Simulation summary

1. step in which adsorbed CHCHCHCHC and adsorbed O react to give adsorbed CCHCHCHC and adsorbed OH on Rh(111): harmonic transition-state theory on r2SCAN+rVV10//rev-vdW-DF2 (remark: the same calculation in rev-vdW-DF2 missed its lab check on barriers; the slab's lower magnetic state isn't used) log10 of the site-normalized forward rate constant in s⁻¹ at unit coverages, 200 °C -0.2, log10 of the site-normalized forward rate constant in s⁻¹ at unit coverages, 300 °C 2.3, log10 of the site-normalized forward rate constant in s⁻¹ at unit coverages, 400 °C 4.0, common logarithm of the rate constant of the back reaction in s⁻¹ per site, at 300 °C and unit coverages 1.0
2. gas-phase reaction TiH(OEt)3 → Ti(OEt)2 + EtOH: ωB97M(2)//PBE0-D3(BJ) (remark: not checked against measurements; the saddle lies below the separated products; the program warned about an electronic state; the products need a change of spin) ΔH‡ (298 K), one step 238.9 kJ/mol
3. reaction ScCp3(g) + 3 AlH3(N(CH3)3)(g) → Al3Sc(s) + 3 CpH(g) + 3 N(CH3)3(g) + 3 H2(g): r2SCAN+rVV10//rev-vdW-DF2 (remark: this method missed its lab check, putting depositions too far uphill) electronic reaction energy ΔE_r 1.77 eV, free energy of reaction, ΔG_r, at 200 °C and a partial pressure of 1 bar for each gas -1.44 eV, free energy of reaction, ΔG_r, at 300 °C and a partial pressure of 1 bar for each gas -2.10 eV, free energy of reaction, ΔG_r, at 400 °C and a partial pressure of 1 bar for each gas -2.75 eV
4. HfO2/SiO2 (La-doped) on Si(001), O atom (bonded to 3 Hf at 2.02 to 2.66 Å; 5.3 Å into the amorphous HfO2 from the SiO2/HfO2 interface nearest the channel's upper face) in a stack: PBEsol ΔSCF on HSE06 geometries (remark: atoms' shifts narrowly missed their lab check; one small model of the interface; includes this model's interface dipole) O 1s photoelectron peak shift in binding energy, zeroed at the mean line within the amorphous SiO2 film on the channel's upper side -2.41 eV, O 1s ΔBE (initial-state part, ref. mean BE inside a-SiO2 on the top side of the channel) -0.89 eV, core-hole relaxation part of the O 1s chemical shift with respect to the interior average of the amorphous SiO2 on the channel's upper surface -1.52 eV
5. gaseous BOF⁻, doublet, anion of: fluorooxoboron: ωB97X-D3(BJ) (remark: the ion is at best metastable) Hirshfeld atomic charge of B -0.16 e, Hirshfeld atomic charge of O -0.57 e, Hirshfeld atomic charge of F -0.27 e, net Hirshfeld spin population at the B site 0.77, net Hirshfeld spin population at the O site 0.12, net Hirshfeld spin population at the F site 0.11
6. initially bare α-quartz SiO2(0001), closed by siloxane bridges, then modified (added HF: 0.7 per nm²), recoil ejection of F from the surface, kick along the outward normal to the F atom, which has 1 F-Si bond to the surface and is outermost, 1.44 nm² cell at 0 K: DFT (r2SCAN) (remark: not checked against measurements) energy to remove a neutral F atom to infinity without relaxation 7.05 eV
7. atomic H adsorbed on Si-terminated CoSi2(111) precovered with 3.6 CO per nm², 1.12 nm² cell: rev-vdW-DF2 (remark: this method missed its lab check on clean surfaces) formation energy referenced to gas-phase H2 -0.17 eV, adsorption energy relative to that on the clean surface (positive = destabilized) 0.18 eV
8. SiHCl3 + CH3CH(CH3)OH → SiCl3OCH(CH3)2 + H2 (gas-phase protonolysis): ωB97M-V//ωB97X-D3(BJ) (remark: this method missed its lab check on activation energies) activation enthalpy at 298 K relative to the separated reactants on the singlet surface 106.6 kJ/mol
9. bare a-InGaZnO4, surface Zn atom (bonded to 3 O, and to N of the adsorbate; 1.6 Å below the adsorbate-free surface's top heavy atom) beside intact adsorbed pyridine, θ = 0.86 nm⁻²: r2SCAN+rVV10 (remark: one small patch, and a learned potential made the glass) shortest Zn–O bond 1.92 angstrom, longest Zn–O bond 2.06 angstrom, d(Zn–N_ads) 2.02 angstrom
10. gas-phase dissociative ionization e⁻ + WCp(CO)(NO) → W(CO)(NO)⁺ + Cp + 2 e⁻: r2SCAN-D4//ωB97X-D3(BJ) (remark: not checked against measurements; the double hybrid and the other functionals disagree; a ground state's spin is unsure) thermochemical threshold at 0 K 12.36 eV
11. diamond cubic silicon, osmium interstitial defect, lowest-energy structure taken separately for each charge: hybrid DFT (HSE06) change in defect formation energy at -1.5% volumetric strain under hydrostatic deformation, charge state +1, Fermi level at the VBM 19 meV, change in defect formation energy at +1.5% volumetric strain under hydrostatic deformation, charge state +1, Fermi level at the VBM -16 meV, ΔE_f at -2% biaxial strain in the (001) plane, lowest-energy defect orientation, q = +1, E_F = E_VBM 53 meV, ΔE_f at +2% biaxial strain in the (001) plane, lowest-energy defect orientation, q = +1, E_F = E_VBM 91 meV, formation energy at -1% strain under [110] uniaxial stress relative to the unstrained crystal, charge state +1, energetically most favourable orientation, Fermi level at the valence band maximum 63 meV, formation energy at +1% strain under [110] uniaxial stress relative to the unstrained crystal, charge state +1, energetically most favourable orientation, Fermi level at the valence band maximum 22 meV
12. a free-standing (001) film of 6 cation layers cut from polar orthorhombic (Pca21) ZrO2, polar axis c, at +1.5% biaxial strain, bare, faces named by its polarization as cut: r2SCAN+rVV10 (remark: not checked against measurements; the film left that phase as it relaxed, and what it became depends on the search) effective coordination number (ECoN) of cation layer 1 from the positive polar face 5.2, effective coordination number (ECoN) of cation layer 2 from the positive polar face 6.7, effective coordination number (ECoN) of cation layer 3 from the positive polar face 6.7, effective coordination number (ECoN) of cation layer 4 from the positive polar face 6.7, effective coordination number (ECoN) of cation layer 5 from the positive polar face 6.7, effective coordination number (ECoN) of cation layer 6 from the positive polar face 5.2
13. F-covered Ru(0001) at a coverage of 5.3 F atoms/nm², starting from the clean surface, removal of one surface atom as Ru(g), 0.76 nm² surface cell: RPBE//r2SCAN+rVV10 (remark: not checked against measurements; an upper bound) energy cost of removal at the easiest site found, with any ligands abstracted from the surface 6.42 eV
14. HfSiO4 in non-crystalline form, reaction Hf-O + H2 → Hf-H + H-O of one molecule with one Hf-O bond, attack on the Hf of one HfO7 unit, at a 1.94 Å bond selected for a low-lying TS and product, leaving O shared by 2 Hf at an angle of 122°: PBE0-D3(BJ) on r2SCAN+rVV10 geometries (remark: a learned potential made the glass) calculated Γ-point band gap of the cell before the molecule is introduced 6.72 eV, calculated E_g(Γ) of the cell in the reactant complex 6.89 eV
15. amorphous mixed oxide of indium, gallium and zinc in the atomic proportions 5:1:3, O atom (bonded to 3 In and 1 Zn; 3.23 Å from the defect) at interstitial H (charge -1; as H on metal; nearest metals In at 1.8 Å, Zn at 1.9 Å, In at 2.7 Å, Zn at 2.8 Å and Zn at 3.6 Å): DFT (r2SCAN) (remark: not checked against measurements; a learned potential made the glass; usually not the lowest form at this charge; without the cell's charged background, about 0.2 eV higher per unit of positive charge; with the core hole its sign may differ) ΔE_B(O 1s, initial state) with respect to the pristine-film O average -0.12 eV, O 1s binding energy shift without final-state effects, relative to the same atom in the absence of the defect -0.19 eV
16. 180° polarization domain wall on (10-10) in wurtzite-structure ZnO, zigzag IDB*, -3% biaxial strain in the c-plane: HSE06 on r2SCAN+rVV10 geometries (remark: not checked against measurements; small changes of the gap are unreliable) calculated energy gap (of a single domain, on the supercell's k-mesh) 2.5 eV, calculated energy gap (with the walls, on the supercell's k-mesh) 2.5 eV, VBM shift relative to a single domain 0.05 eV, conduction band minimum relative to that of a single domain 0.05 eV